Computed values

* VMoO4F2 (P21/m): r2SCAN+rVV10 (remark: the magnetic order is undecided) magnetic moment per atom 0.00 μ_B/atom
* CuMnTeI (I212121): r2SCAN meta-GGA magnetic moment per atom 0.00 μ_B/atom
* VOF (P21/c): r2SCAN+U magnetic moment per atom 0.67 μ_B/atom
* LuAgF4 (Pnma): HSE06 hybrid DFT magnetic moment per atom 0.00 μ_B/atom
* YCuO3 (Pnma): r2SCAN meta-GGA magnetic moment per atom 0.00 μ_B/atom
* K2AgP (Cmcm): r2SCAN+rVV10 magnetic moment per atom 0.00 μ_B/atom
* LuHf2TaO8 (P1): r2SCANh magnetic moment per atom 0.00 μ_B/atom
* KEuCo2O6 (P4/mmm): r2SCAN meta-GGA magnetic moment per atom 0.08 μ_B/atom
* Li7SbTe2 (I4/mmm): r2SCAN+rVV10 magnetic moment per atom 0.00 μ_B/atom
* CsAsS2 (C2/c): r2SCAN meta-GGA magnetic moment per atom 0.00 μ_B/atom
* Fe2V4O13 (P-1): r2SCAN+U magnetic moment per atom 0.00 μ_B/atom
* BiAsPoO2 (P21/c): r2SCAN+rVV10 magnetic moment per atom 0.00 μ_B/atom
* PH2Cl3 (R-3): r2SCAN+D3 magnetic moment per atom 0.00 μ_B/atom
* GdIrSn (P-62m): DFT (PBE) magnetic moment per atom 0.00 μ_B/atom
* KCl3 (P4/mmm): r2SCAN meta-GGA magnetic moment per atom 0.00 μ_B/atom
* K4Ru3Cl12 (R-3m): r2SCAN+rVV10 magnetic moment per atom 0.00 μ_B/atom
* BiPd3O6 (Cmmm): r2SCAN+rVV10 magnetic moment per atom 0.00 μ_B/atom
* ZrOTe (P213): r2SCAN+rVV10 magnetic moment per atom 0.00 μ_B/atom
* Cs2ZnFeO4 (I-4): r2SCAN+rVV10 magnetic moment per atom 0.00 μ_B/atom
* ThGeBi (I4/mmm): r2SCAN+rVV10 magnetic moment per atom 0.00 μ_B/atom
* LiPr2IrO6 (P21/c): DFT (PBE) (remark: 4f moments left out) magnetic moment per atom 0.20 μ_B/atom
* LiBO2 (P3121): r2SCAN meta-GGA magnetic moment per atom 0.00 μ_B/atom
* Ti3VFe2P3 (Amm2): DFT (PBE) magnetic moment per atom 0.00 μ_B/atom
* Hf4N5 (I4/m): r2SCAN meta-GGA magnetic moment per atom 0.00 μ_B/atom
* MnHfO3 (R3c): r2SCAN+U magnetic moment per atom 0.00 μ_B/atom
* OsB (I4/mmm): r2SCAN meta-GGA magnetic moment per atom 0.00 μ_B/atom
* CrHfN2 (I41/amd): r2SCAN meta-GGA magnetic moment per atom 0.72 μ_B/atom
* Ca4Y2Th2Te11 (P-3m1): r2SCAN+rVV10 magnetic moment per atom 0.00 μ_B/atom
* KH4Cl5 (I41/a): r2SCAN+rVV10 magnetic moment per atom 0.00 μ_B/atom
* TlNbO3 (Ima2): DFT (PBEsol) magnetic moment per atom 0.00 μ_B/atom
* GdCo2B6 (Immm): r2SCAN meta-GGA magnetic moment per atom 0.00 μ_B/atom
* KNiBO3 (P213): r2SCAN+U magnetic moment per atom 0.00 μ_B/atom